Computed values

Task: estimate the transition-state theory on optB88-vdW//r²SCAN+rVV10 result for the reaction O-H* + Hf(NEtMe)4 → O-Hf(NEtMe)3* + HNEtMe (Hf(NEtMe)4 = tetrakis(ethylmethylamido)hafnium) on amorphous InGaZnO4 with 6.9 OH per nm² (2.33 nm² cell, gas at 10 Pa) (remark: r2SCAN+rVV10 missed its lab check on sticking probabilities; includes a rearrangement of the surface; one patch of a glass that a learned potential made; other bonds change too; the adsorbed molecule has a nearly broken bond; the slab has a lower form).
Answer: Arrhenius activation energy of the reaction from the adsorbed state at 250 °C 0.02 eV and log10 of the forward rate constant from the adsorbed state (s⁻¹) at 250 °C 12.6

Q: What does transition-state theory on HSE06-D3(BJ)//r²SCAN+rVV10 give for the reaction Cl* + Hf(NEtMe)4 → NEtMe* + HfCl(NEtMe)3 (Hf(NEtMe)4 = tetrakis(ethylmethylamido)hafnium) on β-Si3N4(0001) with 6.0 Cl and 6.0 NH per nm² (1.50 nm² cell, gas at 10 Pa) (remark: r2SCAN+rVV10 missed its lab check on sticking probabilities)?
A: The Arrhenius activation energy of the reaction from the adsorbed state at 250 °C is 2.55 eV, the log10 of the forward rate constant from the adsorbed state (s⁻¹) at 250 °C is -16.3, the log10(k_−1/s⁻¹) for the reverse step at 250 °C is -22.1 and the log10 of the reactive uptake coefficient at 250 °C is -28.5.

Task: estimate the transition-state theory on HSE06-D3(BJ)//r²SCAN+rVV10 result for the reaction O-H* + HfCp2Me2 → O-Hf(C5H5)2Me* + CH4 (HfCp2Me2 = bis(cyclopentadienyl)dimethylhafnium) on native cobalt oxide, modelled as wurtzite CoO(0001) with 5.7 bridging OH/nm² (cell footprint 1.40 nm², gas pressure set to 10 Pa) (remark: r2SCAN+rVV10 missed its lab check on sticking probabilities; an approximate top, which may be no true saddle; the saddle covers only part of the step).
Answer: Arrhenius activation energy of the reaction from the adsorbed state at 250 °C 0.53 eV, log10 of the forward rate constant from the adsorbed state (s⁻¹) at 250 °C 6.4, log10(k_−1/s⁻¹) for the reverse step at 250 °C -5.4 and log10 of the reactive uptake coefficient at 250 °C -3.9

Task: estimate the transition-state theory on r²SCAN+rVV10 result for the reaction O-H* + Hf(NMe2)4 → O-Hf(NMe2)3* + HNMe2 (Hf(NMe2)4 = tetrakis(dimethylamido)hafnium) at a full inhibitor layer of pyridine (bound by pyridine → pyridine*; 1.9 per nm²) on disordered RuO2 layer on Ru(0001), with 3.8 OH per nm² (a model of ruthenium's native oxide) (1.57 nm² cell, gas at 10 Pa) (remark: not checked against measurements; one patch of a glass that a learned potential made; the reference layer relaxed to a lower form; with estimated vibrations).
Answer: Arrhenius activation energy of the reaction from the adsorbed state at 250 °C 0.02 eV, log10 of the pre-exponential factor for the reaction from the adsorbed state in s⁻¹ at 250 °C 13.1, log10 of the forward rate constant from the adsorbed state (s⁻¹) at 250 °C 12.9, log10(k_−1/s⁻¹) for the reverse step at 250 °C 4.8 and log10 of the reactive uptake coefficient at 250 °C 0.0